Calculated properties

r2SCAN-L run on Mo3Cr (Pm-3n), point defect v_Cr^{0}, in the molybdenum-rich limit, using a cell of 32 atoms (remark: doubtful: it includes the strain energy of another functional's geometry) finished: E_f = 3.10 eV
rVV10 run on Hf5S2Se6Te2 (P3m1), neutral Te vacancy (site 2 of 2), 45-atom cell, from the pure elements finished: E_f = 2.51 eV
PET-MAD-S 1.6 (machine-learned potential) run on La2Pd3TiGe4 (P-4m2), point defect Pd_Ge^{0} (site 1 of 3), 30-atom supercell, referenced to the pure elements finished: E_f = 0.24 eV
GGA-PBEsol run on ordered Sn0.4375Ge0.5625 (P1), point defect v_Sn^{0} (site 6 of 7), in the tin-rich limit, using a cell of 32 atoms finished: E_f = 1.32 eV
r²SCAN run on MgHgZnS3 (P3m1), point defect Mg_i^{0}, 48-atom supercell, referenced to the pure elements finished: E_f = 0.18 eV
HSE06 run on Pt2Pd3Cu (P4/mmm), point defect v_Pt^{0}, 54-atom supercell, referenced to the pure elements (remark: doubtful: it includes the strain energy of another functional's geometry) finished: E_f = 1.30 eV
GGA-PBEsol run on TiNb3CN3 (Pm-3m), point defect v_C^{0}, 32-atom supercell, referenced to the pure elements (remark: doubtful) finished: E_f = -0.21 eV
PET-OMAD-S (machine-learned potential) run on Ru (R-3m), neutral Ru vacancy (site 1 of 2), 36-atom cell, from the pure elements finished: E_f = 2.89 eV
GGA-PBEsol run on La3Au8In3 (C2/m), point defect v_Au^{0} (6-fold site), 28-atom supercell, referenced to the pure elements finished: E_f = 0.92 eV
r2SCAN+SOC run on LaNi4Si (Cmmm), point defect v_La^{0}, 36-atom supercell, referenced to the pure elements finished: E_f = 4.08 eV
HSE06 run on Pd12CuSn3 (P4/mmm), point defect v_Pd^{0} (site 3 of 5), 32-atom supercell, referenced to the pure elements (remark: doubtful: it includes the strain energy of another functional's geometry) finished: E_f = 1.15 eV
r2SCAN+SOC run on LaRhSn5 (P4/mmm), point defect Rh_La^{0}, 28-atom supercell, referenced to the pure elements (remark: doubtful: it includes the strain energy of another functional's geometry) finished: E_f = 2.42 eV